At the transition-state theory on rev-vdW-DF2//r2SCAN+rVV10 level, the reaction HfCl4 → HfCl3* + Cl* at a full inhibitor layer of hexafluoroacetylacetone (enol) (bound by Hhfac → C5HO2F6* + ½ H2; 2.7 per nm²), less one molecule per cell, on clean Cu(111) surface (1.48 nm² cell, gas at 10 Pa) (remark: not checked against measurements; the inhibitors move aside, over an unknown barrier; with estimated vibrations) shows an Arrhenius activation energy of the reaction from the adsorbed state at 250 °C of 0.28 eV, a log10 of the rate constant from the adsorbed state in s⁻¹ at 250 °C of 10.5, a base-10 logarithm of the reverse rate coefficient in s⁻¹ at 250 °C of 11.3 and a log10(forward TOF / s⁻¹) at 250 °C, without the back reaction of 3.4.

According to PBE0-D3(BJ) on r2SCAN+rVV10 geometries, the reaction Zr-O + H2 → Zr-H + H-O of one molecule with one Zr-O bond in amorphous phase of ZrO$_{2}$ (at one 2.16 Å bond picked for a low product, with the attacked Zr bonded to 6 O, and the leaving O to 3 Zr at angles of 101° and 102° to the bond) (remark: barely checked against measurements; a learned potential made the glass; other bonds change too; probably about 0.2 eV too low, to judge by coupled cluster on molecules; the search is unsure in glasses with a metal; the attacked bond doesn't fully break) has a transition-state energy above the molecule's lowest state beside the bond of 0.03 eV.

At the r2SCAN on HSE06 geometries level, an aluminum vacancy defect (Vac$_{\mathrm{Al}}$) in corundum (Al$_{2}$O$_{3}$) (charge -1, spin 1, about C1 symmetry, nucleus: O with 3 Al at 1.87 to 1.94 Å, with the most spin, mean of 2 alike) (remark: in a test radical the isotropic part was over 25% off the all-electron value) shows an isotropic ¹⁷O HFCC of -45.8 MHz and an axial component of the ¹⁷O hyperfine tensor, (A∥ − A$_{iso}$)/2 of -54.7 MHz.

According to r²SCAN, oxygen vacancy near the a-HfO$_{2}$/a-Al$_{2}$O$_{3}$ interface (1.9 Å into the amorphous Al2O3 from interface 2, at a site bonded to 3 Al + 1 Hf) (remark: one site in one model; shallow levels aren't counted; a nearby site is lower; a lower state of another sort isn't counted; a lower structure may be missing) has a stable charge state at the a-HfO$_{2}$ VBM of 2 e and an equilibrium defect charge in the n-type limit, E$_{F}$ = E$_{C}$ of amorphous HfO$_{2}$ of 0.00 e.